Formula	Symmetry	System	Method	Remark	Result
Mg5SeS4	I4/mmm, no. 139	V_Mg defect, 2a site at (0, 0, 0)	r²SCAN with HSE06 band edges	-	transition level above valence band (-1/-2) 1.10 eV; transition level below conduction band (-1/-2) 2.41 eV
Th3P4-type hafnium(IV) nitride	-	H_i defect	r²SCAN with HSE06 band edges	-	transition level above valence band (+1/0) 1.94 eV; transition level below conduction band (+1/0) 0.00 eV
monoclinic ZrO2	P21/c	C on O's site next to Ca on Zr's site	DFT-r2SCAN	-	transition level above valence band (-1/-2) 2.88 eV; transition level above valence band (-2/-4) 2.96 eV
AgCaSbTe3	P2_1/m, no. 11	V_Sb defect	DFT-HSE06	further charges may be stable	transition level above valence band (+1/-3) 0.15 eV; transition level below conduction band (+1/-3) 1.07 eV
ZrHf3S8	R-3m, no. 166	H_i defect	DFT-HSE06	-	transition level above valence band (+1/0) 1.68 eV; transition level below conduction band (+1/0) 0.02 eV
LaHPo	P-6m2	interstitial Li	DFT-HSE06	-	transition level above valence band (+1/0) 2.22 eV; transition level below conduction band (+1/0) 0.02 eV
AlF3	P4/nmm	Ge on Al's site, site 2c at 0.25 0.25 0.09	DFT-HSE06	-	transition level above valence band (+1/-1) 5.77 eV; transition level below conduction band (+1/-1) 4.26 eV
CuSrTeF	P4/nmm, no. 129	V_F defect	r²SCAN with HSE06 band edges	-	transition level above valence band (+1/0) 1.17 eV; transition level below conduction band (+1/0) 1.37 eV; transition level above valence band (0/-1) 2.36 eV; transition level below conduction band (0/-1) 0.18 eV
wurtzite ZnO	P63mc	Ag on Zn's site next to Sn on Zn's site	DFT-HSE06	-	transition level above valence band (+2/+1) 0.41 eV; transition level below conduction band (+2/+1) 2.12 eV
HfZrO4	Pc	Ga on Hf's site next to Y on Hf's site, an ordered alloy	DFT-HSE06	the host may rearrange around Ga_Hf–Y_Hf(0)	transition level above valence band (0/-1) 1.03 eV; transition level below conduction band (0/-1) 4.56 eV
gallium iodate	P6_3, no. 173	V_O defect, Wyck. 6c, x/a = 0.05, y/b = 0.22, z/c = 0.89	DFT-HSE06	-	transition level above valence band (+2/0) 1.67 eV; transition level below conduction band (+2/0) 3.24 eV
InBiS3	P2_1/m, no. 11	S_In defect	r²SCAN+rVV10 with HSE06 band edges	-	transition level above valence band (+1/0) 0.79 eV; transition level below conduction band (+1/0) 1.17 eV; transition level above valence band (0/-1) 1.05 eV; transition level below conduction band (0/-1) 0.91 eV